DFT results

conversion of HF + Ti(NH2)3(NHTi(NH2)3) to TiF(NH2)3 + Ti(NH2)4 in water, undissociated molecules at 1 mol/L in pure water, no explicit solvent | r²SCAN-D4/SMD//B3LYP-D4 (remark: checked against only a few measurements; the continuum hydrates HF too weakly) | reaction Gibbs energy ΔrG at 25 °C: -94.9 kJ mol⁻¹